Simulation summary

orthorhombic MnFe3Co2 (Cmmm) by r2SCAN meta-GGA => near-Fermi-level density of states (DOS, window half-width ≈ 0.2 eV) 0.518 states/eV per atom, spin polarisation near the Fermi level -43.67 %, largest atomic spin magnetic moment 3.243 Bohr magnetons
triclinic Li2AlGaTe2Se2 (P1) by optB88-vdW => calculated electronic band gap 2.0 eV
cubic VMnRuCo (F-43m) by optB86b-vdW => magnetic moment 1.2 μ_B/atom
cubic BaPbUCoO6 (F-43m) by DFT (PBEsol) (remark: doubtful: the cell and its end members may not have kept one structure) => ΔE_mix vs. Fm-3m Ba2UCoO6 and Fm-3m Pb2UCoO6 0.342 meV/atom
tetragonal Fe2PtNi (I4/mmm), (100) surface plane, 5.5 Å film by DFT (PBEsol) => surface formation energy 2.6 J m⁻²
orthorhombic Mg2NiS3O (Amm2) by TPSS (remark: doubtful: it includes the strain energy of another functional's geometry) => ΔH_f -1.1 eV per atom
hexagonal LuCuO2 (P6_3/mmc), titanium incorporated on the lutetium sublattice, 1 in 8 by DFT (PBEsol) => total spin moment per cell 1 Bohr magnetons, largest atomic spin magnetic moment 0.699 Bohr magnetons
monoclinic AgZnPS2O2 (C2) by DFT (PBEsol) => ΔH_f -1.0 eV per atom
orthorhombic Cu2HgGeS2Se2 (Fmm2), zinc incorporated on the mercury sublattice, 1 in 4 by B1WC => calculated widest gap in the density of states around E_F 0.875 eV, calculated HOMO-LUMO gap 0.875 eV
SrZnCl4 (C2/c), In substituting for Zn, 1 in 4 by DD-RSH-CAM => total spin moment per cell 1 Bohr magnetons, largest atomic spin magnetic moment 0.453 Bohr magnetons
tetragonal Ta3Mo3CN3 (P4mm), tungsten incorporated on the molybdenum sublattice (next to 2 N), 1 in 12 by DFT (PBEsol) => near-Fermi-level density of states (DOS, window half-width ≈ 0.4 eV) 0.409 states/eV per atom
Ba5Mg (C2/m), (100) surface, 13.6 Å film by MACE-MPA-0 (machine-learned potential) => surface formation energy 0.2 J m⁻²
orthorhombic HfCoSi (Pnma), (001) surface plane, 14.0 Å film by HSE06 hybrid DFT => near-Fermi-level density of states (DOS, window half-width ≈ 0.2 eV) 0.517 states/eV per atom
trigonal HfZr3Sb2P2 (P3m1), selenium incorporated on the phosphorus sublattice (next to 3 Hf and 3 Zr), 1 in 8 by r2SCAN meta-GGA => ΔE_sub 0.7 eV
monoclinic GaAlS2Se (Cm) by r²SCAN+rVV10 => m_h* (harmonic average over directions) 1.012 m_0
monoclinic Cu2HfS3 (C2/m), (110) surface plane, 7.2 Å film by HSE06 hybrid DFT => EA 4.0 eV
orthorhombic CsBiNb2O7 (Pmc2_1), neutral cesium vacancy defect, 44-atom cell by r2SCAN meta-GGA => total spin moment per cell 1 Bohr magnetons, largest atomic spin magnetic moment 0.182 Bohr magnetons
SrCaPt (F-43m), neutral Sr-on-Ca antisite, 48-atom cell, from the pure elements by DFT-LDA (remark: doubtful: it includes the strain energy of another functional's geometry) => E_form 0.0 eV
rhombohedral Co2NiAl (R3m) by DFT (PBEsol) => magnetic moment 0.7 μ_B/atom
rhombohedral NaCd4P3 (R-3m), (11-20) surface plane, 6.5 Å film by HSE06 hybrid DFT => calculated E_g^dir 0.663 eV
orthorhombic Ti3Nb3Ir2 (Pmm2), neutral iridium vacancy defect (site 1 of 2), 32-atom cell by HSE06 hybrid DFT => near-Fermi-level density of states (DOS, window half-width ≈ 0.4 eV) 0.643 states/eV per atom
rhombohedral AgVF6 (R-3), neutral vanadium vacancy defect, 32-atom cell, from the pure elements by DFT (PBEsol) => E_form 14.8 eV
Cr3Si-type Mo3Sn, magnesium incorporated on the molybdenum sublattice, 1 in 24 by DFT (PBEsol) => near-Fermi-level density of states (DOS, window half-width ≈ 0.4 eV) 0.571 states/eV per atom
orthorhombic Ti2Ni2GeSi (Pmc2_1), (010) surface plane, 7.0 Å film by HISS => calculated electronic band gap 0.0 eV